First-principles data

Within r²SCAN+SOC, Ga4HCl6 [Pmn21] is found to have a valence-band spin splitting of 0.00 meV and a spin-orbit-induced spin splitting in the conduction band of 26 meV.

orthorhombic BaSrMgSe3 [Pnma, #62] was studied in r²SCAN+SOC, where its valence-band spin splitting equals 0.00 meV, its VB spin-splitting coefficient α equals 0.00 eV Å, its spin-orbit-induced spin splitting in the conduction band equals 0.00 meV and its spin-splitting strength α in the conduction band equals 0.00 eV Å.